Calculated properties

When calcite-type magnesium carbonate (-3% uniaxial strain along [1-100]) is calculated with ωB97X, the calculated E_gap is 12.58 eV.
We ran r2SCAN on PtZn2In (I-4m2) and found that its calculated E_gap is 0.00 eV.